With PET-OMAD-S (machine-learned potential), we obtain for cubic sodium antimonide a bulk modulus K of 22 GPa.

With GW (G0W0 from PBE), we obtain for cubic KNa2Sb (space group Fm-3m) (at 3 GPa) a calculated direct gap Eg,dir of 2.261 eV. Experimentally, KNa2Sb (cubic, AlCu2Mn type, Fm-3m) has a band gap of 1.0 eV (p-type).

Calculations on HfVNbN3 (space group I4mm) with r²SCAN (remark: not the ground state; doubtful) yield a density of states N(E) averaged over approximately EF ± 0.2 eV of 0.518 states/eV per atom.

Calculations on rhombohedral AlScIn2N4 (space group R3m) with GGA-PBEsol yield a low-frequency dielectric constant of 34.5.

Calculations on copper (-1.6% biaxial strain in the (001) plane) with MACE-MPA-0 (machine-learned potential) yield an elastic strain energy of 2.223 meV atom⁻¹ and a mean biaxial stress (tension positive) of -1.981 GPa.

With HSE, we obtain for HgF2 (space group Fm-3m) a calculated energy gap of 2.88 eV.

With DFT-LDA, we obtain for Heusler HfNi2Sn a density of states N(E) averaged over approximately EF ± 0.2 eV of 0.499 states/eV per atom and an average electron speed at the Fermi level of 4.104 10⁵ m/s.

Calculations on InScAl2N4 (space group R-3m) with GGA-PBEsol (remark: without LO-TO splitting) yield a highest optical phonon frequency at Γ of 721 1/cm.